DFT results

- cubic Al₂Sc (Fd3̄m, cubic), complex of a vacancy on the Al sublattice and the N interstitial: r2SCAN + defect scattering theory (remark: not checked against measurements) residual resistivity per atomic percent in the dilute limit 38.8 μΩ cm per at.%
- tetragonal LaSi₂ (I4₁/amd, tetragonal), complex of a vacancy on the La sublattice and the O interstitial: PBEsol + defect scattering theory (remark: not checked against measurements; probably only metastable against splitting into two defects) direction-averaged residual resistivity per atomic percent in the dilute limit 22.6 μΩ cm per at.%
- cubic Al₂Ca (Fd3̄m, cubic), reconfigured defect derived from C substituting for Ca: LAK + defect scattering theory (remark: not checked against measurements; a host atom left its site as it relaxed) residual resistivity per atomic percent in the dilute limit 32.4 μΩ cm per at.%
- Al5W (P6322), interstitial C next to a vacancy of Al, vacancy on the 2b Al site: PBEsol + defect scattering theory (remark: not checked against measurements; only the initial slope, as a whole at.% may add far less) direction-averaged residual resistivity per atomic percent in the dilute limit 35.5 μΩ cm per at.%
- orthorhombic Al₆Re (Cmcm, orthorhombic), Cl interstitial: LAK + defect scattering theory (remark: not checked against measurements; only the initial slope, as a whole at.% may add far less; a host atom left its site as it relaxed) direction-averaged residual resistivity per atomic percent in the dilute limit 42.4 μΩ cm per at.%
- orthorhombic SiY (Cmcm, orthorhombic), complex of a vacancy on the Y sublattice and the O interstitial, in a hole beside the vacant site: r2SCAN + defect scattering theory (remark: not checked against measurements; probably only metastable against splitting into two defects) direction-averaged residual resistivity per atomic percent in the dilute limit 77.9 μΩ cm per at.%, specific residual resistivity along the a axis (dilute limit) 136 μΩ cm per at.%, dρ_0,b/dc (c → 0) 77.9 μΩ cm per at.%, c-axis residual resistivity per atomic percent in the dilute limit 20.0 μΩ cm per at.%
- orthorhombic Al₃Ni₅ (Cmmm, orthorhombic), complex of a vacancy on the Ni sublattice and the N interstitial, V_Ni(4e), a shorter than b: PBEsol + defect scattering theory (remark: not checked against measurements) direction-averaged residual resistivity per atomic percent in the dilute limit 37.5 μΩ cm per at.%
- cubic CoSi₂ (Fm3̄m, cubic), one excess Sb atom, in a Si site, the original Si pushed off it: r2SCAN + defect scattering theory (remark: not checked against measurements; less reliable, as a host atom has left its site; probably only metastable against splitting into two defects) residual resistivity per atomic percent in the dilute limit 15.9 μΩ cm per at.%
- Ag (Fm-3m), interstitial N next to a vacancy of Ag: PBEsol + defect scattering theory residual resistivity per atomic percent in the dilute limit 10.3 μΩ cm per at.%
- trigonal Al₃Pt₂ (P3̄m1, trigonal), complex of a vacancy on the Al sublattice and the O interstitial, vacancy at the 1a Wyckoff position of Al: RPBE + defect scattering theory (remark: not checked against measurements; only metastable, as the same atoms are lower as a pair) direction-averaged residual resistivity per atomic percent in the dilute limit 38.5 μΩ cm per at.%
- orthorhombic AlZr (Cmcm, orthorhombic), O at a vacancy of Al near Al on Zr's site: PBEsol + defect scattering theory (remark: not checked against measurements; may depend on the cell's size) direction-averaged residual resistivity per atomic percent in the dilute limit 82.3 μΩ cm per at.%